Simulation summary

HSE06 on r²SCAN geometries run on GaSb [F4̄3m, no. 216], relaxed [111] tensile loading at a fixed hydrostatic pressure of −2 GPa, stress and strain measured from equilibrium at that pressure (remark: on a coarse k-mesh that may miss the band edges) finished: E_g at σ_max(r2SCAN) = 0.00 eV
r2SCAN run on TiO₂ [P4₂/mnm, no. 136], decohesion between adjacent (101) planes, rutile-type, interlayer spacing 0.97 Å at the cleavage plane, O as the top layer of each surface (remark: on a k-mesh that may miss the band edges) finished: calculated band gap at a rigid opening of 0.15 Å = 2.11 eV, calculated band gap at a rigid opening of 0.3 Å = 1.96 eV, calculated band gap at a rigid opening of 0.41 Å = 1.88 eV, calculated band gap at a rigid opening of 0.45 Å = 1.85 eV, calculated band gap at a rigid opening of 0.6 Å = 1.78 eV, calculated band gap at a rigid opening of 0.8 Å = 1.73 eV
r2SCAN run on InP [F4̄3m, no. 216], ordered alloy formed by replacing 1 out of every 8 In atoms with Ga, cell formula In₇GaP₈, SG F4̄3m, charge 0, tensile axis [111], other σ_ij = 0 (remark: on a k-mesh that may miss the band edges) finished: calculated E_LUMO − E_HOMO at tensile strain ε = 0% (0 in case of carrier doping by the impurity) = 0.98 eV, calculated E_LUMO − E_HOMO at tensile strain ε = 1% (0 in case of carrier doping by the impurity) = 0.92 eV, calculated E_LUMO − E_HOMO at tensile strain ε = 2.5% (0 in case of carrier doping by the impurity) = 0.82 eV, calculated E_LUMO − E_HOMO at tensile strain ε = 5% (0 in case of carrier doping by the impurity) = 0.62 eV, calculated E_LUMO − E_HOMO at tensile strain ε = 7.5% (0 in case of carrier doping by the impurity) = 0.40 eV, calculated E_LUMO − E_HOMO at tensile strain ε = 10% (0 in case of carrier doping by the impurity) = 0.19 eV
HSE06 on r²SCAN geometries run on Al₂MgO₄ [Fd3̄m, no. 227], spinel, (111)[112̄] shear, all other stress components relaxed (remark: past the first instability in r2SCAN; on a coarse k-mesh that may miss the band edges) finished: E_g at σ_max(r2SCAN) = 5.66 eV
r2SCAN run on ZrBaO₃ [Pm3̄m, no. 221], decohesion between adjacent (110) planes, cubic perovskite, a cut that splits one atomic plane's atoms between the two sides, O outermost on both sides (remark: this cut was chosen for its relaxed work, and a flat one may break fewer bonds; on a k-mesh that may miss the band edges) finished: calculated band gap at a rigid opening of 0.15 Å = 3.59 eV, calculated band gap at a rigid opening of 0.3 Å = 3.26 eV, calculated band gap at a rigid opening of 0.45 Å = 2.97 eV, calculated band gap at a rigid opening of 0.6 Å = 2.76 eV, calculated band gap at a rigid opening of 0.8 Å = 2.57 eV, calculated band gap at a rigid opening of 1.05 Å = 2.45 eV
r2SCAN run on ScN [Fm3̄m, no. 225] (remark: on a k-mesh that may miss the band edges) finished: calculated E_g = 0.33 eV; vs expt.: band gap 0.9 eV